DFT results

Q: What does r2SCAN+rVV10 give for Al$_2$Ba$_3$As$_4$ [Pnma]?
A: The hole mass along the a-axis is 0.91 m_0, the hole mass parallel to the c-axis is 1.4 m_0 and the effective mass of holes in the b direction is 2.0 m_0.

Task: estimate the r2SCAN result for PuLi$_2$F$_6$ [P$\bar{3}$1m].
Answer: m* of holes parallel to the (001) plane 31 m_0 and hole mass parallel to the c-axis 8.9 m_0

Task: estimate the r2SCAN+U+rVV10 result for WNaF$_6$ [P$\bar{1}$].
Answer: effective mass of holes in the [111] direction 27 m_0

Q: What does r2SCAN give for AlS [Pnnm]?
A: The hole mass along the a-axis is 0.48 m_0, the effective mass of holes in the b direction is 1.3 m_0 and the hole mass parallel to the c-axis is 4.1 m_0.